- PbRbCl<sub>3</sub> (R-3c): r2SCAN+SOC hole conductivity effective mass (directional harmonic mean) 0.297 m₀
- InAsS<sub>3</sub>Se (P1): r²SCAN hole conductivity effective mass (directional harmonic mean) 0.921 m₀, Hill shear modulus 10.70 GPa, VRH Young's modulus 26.96 GPa, VRH Poisson's ratio 0.260, polycrystalline P-wave velocity 2.984 km s⁻¹
- CdMg<sub>7</sub>O<sub>8</sub> (R-3m), constrained to the Mg<sub>7</sub>ZnO<sub>8</sub> lattice: r²SCAN hole conductivity effective mass (directional harmonic mean) 1.419 m₀
- HfO<sub>2</sub> (P4<sub>2</sub>/nmc): WC (remark: doubtful) hole conductivity effective mass (directional harmonic mean) 1.186 m₀
- Bi2SSe2 (C2/m), at 0.5 GPa: r2SCAN+rVV10 hole conductivity effective mass (directional harmonic mean) 0.695 m₀
- C6H9N5Pd (P-1), at 4 GPa: r2SCAN+D3(BJ) (remark: doubtful) hole conductivity effective mass (directional harmonic mean) 2.493 m₀
- M'-type TaLuO<sub>4</sub>, (010) in-plane biaxial strain of +1.5%, no out-of-plane cell relaxation: PBEsol hole conductivity effective mass (directional harmonic mean) 1.392 m₀, median energy of optical transitions 8.309 eV, strain energy per atom 6.674 meV/atom, average of the two in-plane principal stresses (tension taken as positive) 6.325 GPa
- BiTaO4 (P2/c): r²SCAN hole conductivity effective mass (directional harmonic mean) 0.861 m₀, Hill shear modulus 58.51 GPa, VRH Young's modulus 152.4 GPa, VRH Poisson's ratio 0.303, polycrystalline P-wave velocity 4.694 km s⁻¹
- Zn<sub>2</sub>HgSnS<sub>4</sub> (I-42m): GLLB-SC hole conductivity effective mass (directional harmonic mean) 1.504 m₀
- Zr<sub>3</sub>Pb<sub>2</sub>O<sub>8</sub> (C2/m): r²SCAN hole conductivity effective mass (directional harmonic mean) 0.803 m₀
- Ga<sub>3</sub>Al<sub>5</sub>N<sub>8</sub> (C222), -1.5% uniaxial strain parallel to [100]: PBEsol (remark: doubtful) hole conductivity effective mass (directional harmonic mean) 0.551 m₀
- Ca<sub>2</sub>SiSe<sub>4</sub> (P2<sub>1</sub>/m): r²SCAN hole conductivity effective mass (directional harmonic mean) 0.575 m₀
- C<sub>4</sub>H<sub>10</sub>N<sub>2</sub>O<sub>4</sub> (P2<sub>1</sub>2<sub>1</sub>2<sub>1</sub>), -1.5% (001) biaxial strain: r2SCAN+D3(BJ) hole conductivity effective mass (directional harmonic mean) 4.068 m₀
- Sr<sub>2</sub>ZnPBi (P2<sub>1</sub>/m): LDA (remark: doubtful: the gap is so narrow that the bands may be inverted) hole conductivity effective mass (directional harmonic mean) 0.068 m₀
- CdRb<sub>2</sub>CsF<sub>5</sub> (Immm): PBEsol (remark: doubtful) hole conductivity effective mass (directional harmonic mean) 1.946 m₀
- B2 CsBr: r²SCAN (remark: doubtful) hole conductivity effective mass (directional harmonic mean) 1.335 m₀